DFT results

1. 5-layer stack of MoS2 in AbA CaC AbA BaB AcA stacking, stacking listed bottom to top, anions in uppercase: DFT (LDA) (remark: not checked against measurements) average electrostatic potential at the atoms of layer 2 relative to those of layer 1 (layers numbered from the bottom) 94.4 mV, average electrostatic potential at the atoms of layer 3 relative to those of layer 2 (layers numbered from the bottom) -81.6 mV, average electrostatic potential at the atoms of layer 4 relative to those of layer 3 (layers numbered from the bottom) -1.8 mV, average electrostatic potential at the atoms of layer 5 relative to those of layer 4 (layers numbered from the bottom) -93.8 mV
2. AbA BaB AcA BaB AbA polytype of 5-layer WSe2, stacking listed bottom to top, anions in uppercase: optB86b-vdW (remark: not checked against measurements) average electrostatic potential at the atoms of layer 2 relative to those of layer 1 (layers numbered from the bottom) 8.2 mV, average electrostatic potential at the atoms of layer 3 relative to those of layer 2 (layers numbered from the bottom) -48.0 mV, average electrostatic potential at the atoms of layer 4 relative to those of layer 3 (layers numbered from the bottom) 48.0 mV, average electrostatic potential at the atoms of layer 5 relative to those of layer 4 (layers numbered from the bottom) -8.2 mV
3. 5-layer stack of WS2 in AbA BcB CbC BaB AbA stacking, stacking listed bottom to top, anions in uppercase: r²SCAN+rVV10 (remark: not checked against measurements) average electrostatic potential at the atoms of layer 2 relative to those of layer 1 (layers numbered from the bottom) -47.0 mV, Δn_e transferred upwards from layer 1 to layer 2 1.65 ×10¹² cm⁻², average electrostatic potential at the atoms of layer 3 relative to those of layer 2 (layers numbered from the bottom) 0.0 mV, Δn_e transferred upwards from layer 2 to layer 3 -0.06 ×10¹² cm⁻², average electrostatic potential at the atoms of layer 4 relative to those of layer 3 (layers numbered from the bottom) -55.3 mV, Δn_e transferred upwards from layer 3 to layer 4 1.69 ×10¹² cm⁻²